First-principles data

When the V5Au (100) surface (Cmmm) (slab thickness = 6.5 Å) is calculated with HISS, the workfunction is 4.77 eV.
When the (11-20) surface of PtAg2Cu4 (R3m) (4.1 Å film) is calculated with PBEsol, the workfunction is 4.63 eV.
We ran r2SCAN+rVV10 on Bi replacing Hf (next to 6 Se) in a sheet of Hf3Zr2S4Se6 (1 of 6 replaced) and found that its workfunction is 6.32 eV.
When the Zr2Ir (101) surface (I4/mcm) (slab thickness = 10.6 Å) is calculated with LDA, the workfunction is 3.98 eV.
We ran rev-vdW-DF2 on the Pd8SnAs2 (100) surface (P-1) (slab thickness = 13.4 Å) and found that its workfunction is 5.02 eV.
We ran HISS on the ZrZn3 (0001) surface (P6_3/mmc) (slab thickness = 10.8 Å) and found that its workfunction is 3.82 eV.
When the (11-20) surface of ZrPdSn (P63/mmc) (9.3 Å film) is calculated with vdW-DF, the workfunction is 4.11 eV.
We ran BLYP on the LaIrAuAl5 (100) surface (Imm2) (slab thickness = 10.3 Å) and found that its workfunction is 3.58 eV.
When the Nb3V5 (100) surface (Cmmm) (slab thickness = 7.8 Å) is calculated with HSE06, the workfunction is 3.66 eV.
When the VPd (100) surface (P4/nmm) (slab thickness = 9.2 Å) is calculated with PBEsol+SOC, the workfunction is 4.23 eV.
We ran r2SCAN on the LiNbOsSn (110) surface (F-43m) (slab thickness = 8.9 Å) and found that its workfunction is 3.92 eV.
When a (100) thin film of CaCuP2 (~10 Å thick, indexed on the ordered crystal's axes, outermost Ca replaced by La) is calculated with r2SCAN, the workfunction is 4.07 eV.
When the (11-20) surface of NiCu4Al2 (R3m) (6.6 Å film) is calculated with r2SCAN+rVV10, the workfunction is 4.47 eV.
When the (10-10) surface of LaRhSn (P-62m) (6.4 Å film) is calculated with PBEsol, the workfunction is 2.63 eV.
We ran r2SCAN+SOC on the Ti2Nb2C3 (001) surface (C2/m) (slab thickness = 5.3 Å) and found that its workfunction is 3.52 eV.
When a two-dimensional crystal of MnCoS2 (P-4m2) (2-layer) is calculated with rev-vdW-DF2, the workfunction is 5.09 eV.
When a sheet of Si2Se (Cmcm) (3 layers) is calculated with LDA, the workfunction is 4.83 eV.
When a (100) thin film of Ba3Sr2Pt (~9 Å thick, indexed on the ordered crystal's axes, outermost Ba replaced by La) is calculated with HSE06, the workfunction is 2.77 eV.
When the Nb5Ir4Rh (101) surface (P4/mmm) (slab thickness = 11.2 Å) is calculated with SG4, the workfunction is 4.14 eV.
We ran vdW-DF2 on the (110) surface of CoPdNi2 (P4/mmm) (7.3 Å film) and found that its workfunction is 5.28 eV.
We ran PBEsol+SOC on the RhCo3 (311) surface (Pm-3m) (slab thickness = 4.3 Å) and found that its workfunction is 4.78 eV.
We ran AM05 on the Ta2Ru (101) surface (P4/mmm) (slab thickness = 12.1 Å) and found that its workfunction is 3.67 eV.
We ran HSE06 on a (11-20) thin film of BaPdP (~8 Å thick, indexed on the ordered crystal's axes, outermost Ba replaced by La) and found that its workfunction is 3.87 eV.
We ran vdW-DF2 on the (111) surface of Ni2B (Fm-3m) (8.3 Å film) and found that its workfunction is 4.58 eV.